non-crystalline SiCN hydrogenated to 39 at.% H (cell formula Si$_{36}$N$_{22}$C$_{28}$H$_{54}$), one H2O molecule, single-cell bottleneck, center-to-nearest-atom distance 1.24 Å in the pristine glass, closest approach 1.76 Å between H and N | r2SCAN on r2SCAN+rVV10 geometries (remark: not checked against measurements; the glass is a bond-switching model; for the intact gas, which may also react with the glass) | barrier to permeation (highest point of the easiest path through the glass, relative to the free gas): 0.97 eV | barrier to diffusion (highest point of the easiest path through the glass, relative to the lowest site): 1.53 eV
first transition state in the aqueous cleavage of the Sn-O bond of Sn(OH)3-OSi(OH)3 (a cluster model of a silicate of Sn) by H2O2 (keeping its O-O bond), 3 further explicit waters, etchant at 1 mol/L, a path on which the metal first binds the new group; at this point: Sn-O forms | ωB97M-V/SMD//B3LYP-D4 | Sn-O Wiberg bond order (bond to the leaving group): 0.54 | intrinsic atomic orbital charge on the central Sn: 1.98 e | intrinsic atomic orbital charge on the leaving O: -1.04 e | Sn-O Wiberg bond order (forming bond): 0.05
Co(tmeda) adsorbed on Al/Co-terminated CoAl(110), tmeda: tetramethylethylenediamine | rev-vdW-DF2 | shortest bond from adsorbate Co to surface Co: 2.30 Å | shortest bond from adsorbate Co to surface Al: 2.67 Å | longest Co-N bond length within the adsorbate: 2.24 Å | C-N bond length within the adsorbate: 1.48 Å | C-C bond length within the adsorbate: 1.51 Å
gas-phase ion-pair formation e⁻ + OEt → HCHO⁺ + CH3⁻ + e⁻, parent molecule: ethoxyl radical | B2GP-PLYP-D3(BJ)//ωB97X-D3(BJ) (remark: not checked against measurements; a structure keeps a stray imaginary mode) | thermochemical threshold energy at 0 K: 11.35 eV